Calculated properties

When decomposition of adsorbed CHCCHCHC to adsorbed CHCCH and adsorbed CHC on the Cu(111) surface is calculated with r2SCAN+rVV10//rev-vdW-DF2 (remark: not checked against measurements), the reaction energy with each species adsorbed separately is 0.82 eV. When the reaction O-H* + HfCp(NMe2)3 → O-Hf(C5H5)(NMe2)2* + HNMe2 (HfCp(NMe2)3 = (cyclopentadienyl)tris(dimethylamido)hafnium) on a-SiO2 with a surface OH coverage of 4.1 per nm² (1.45 nm² supercell) is calculated with ωB97M-V//r2SCAN+rVV10 (remark: not checked against measurements; one patch of a glass that a learned potential made; the slab has a lower form), the ΔEr for forming the adsorbed products from the non-interacting reactants is -2.14 eV, the reaction energy from the separated reactants to the separated products is -1.85 eV and the energy required to desorb the gaseous product is 0.30 eV. We ran RPBE//rev-vdW-DF2 on C2H4* dissociation to 2 CH2* on the Al termination of RuAl(100) (remark: not checked against measurements) and found that its reaction energy with each species adsorbed separately is 0.74 eV. When the surface dissociation step AlHI* + * → AlH* + I* on Al/Ir-terminated IrAl(110) is calculated with RPBE//rev-vdW-DF2 (remark: this method puts whole depositions too far uphill; a bond is so stretched that an adsorbate may be little more than its pieces), the reaction energy with each species adsorbed separately is 0.48 eV. We ran optB88-vdW//rev-vdW-DF2 on the reaction AlH2(dmap)* → AlH(dmap)* + H* on Al/Ni-terminated NiAl(110) (dmap: 1-dimethylamino-2-propoxide) (remark: this method puts whole depositions too far uphill) and found that its reaction energy with each species adsorbed separately is -0.21 eV. We ran rev-vdW-DF2 on the dissociation of adsorbed CHCO into adsorbed CHC and O on O-precovered Rh(111) (6.0 O atoms per nm²) (surface cell area 1.01 nm²) (remark: not checked against measurements) and found that its reaction energy with each species adsorbed separately is 1.04 eV. When the reaction [C6H18NSi2]* + MoO2Cl2 → Cl* + [C6H18NSi2]MoO2Cl* at a full inhibitor layer of hexamethyldisilazane (bound by SiMe3(NHSiMe3) → Si2C6H18N* + ½ H2; 1.7 per nm²) on bare TiN(100) (1.78 nm² cell) is calculated with rev-vdW-DF2//r2SCAN+rVV10 (remark: not checked against measurements; its electronic state is in doubt), the reaction energy from the separated reactants to the separated products is -0.35 eV. When the fragmentation of the cyclic adsorbate CH(SiI)CHCHCHCH into Cp and SiI adspecies on the nickel-terminated (100) facet of delta-Ni2Si in the b < a < c setting is calculated with r2SCAN+rVV10//rev-vdW-DF2 (remark: not checked against measurements; a bond is so stretched that an adsorbate may be little more than its pieces), the reaction energy with each species adsorbed separately is 0.02 eV. We ran RPBE//rev-vdW-DF2 on CH3C(CH)OH(ads) → CH3C(CH)O(ads) + H(ads) on Si-terminated NiSi2(111) (remark: not checked against measurements) and found that its reaction energy with each species adsorbed separately is -0.51 eV. We ran optB88-vdW//r2SCAN+rVV10 on the reaction Mo(CO)6 → Mo(CO)5* + CO* at a full inhibitor layer of trimethoxy(propyl)silane (bound by Si(nPr)(OMe)3 → SiC5H13O2* + CH2O* + ½ H2; 2.0 per nm²) on bare Mo(110) (1.54 nm² cell) (remark: not checked against measurements; other bonds change too; the inhibitors move aside, over an unknown barrier) and found that its ΔEr for forming the adsorbed products from the non-interacting reactants is -2.14 eV. We ran rev-vdW-DF2 on the H-transfer step from adsorbed C2H4 to the Ni(111) surface, C2H4* → CH2CH* + H* (remark: not checked against measurements) and found that its reaction energy with each species adsorbed separately is 0.02 eV. When the dissociation of SiFI2* into SiFI* and I* on Si-terminated hexagonal MoSi2(10-11) is calculated with RPBE//rev-vdW-DF2 (remark: not checked against measurements; an adsorbate has partly split; the surface itself rearranges), the reaction energy with each species adsorbed separately is -0.58 eV.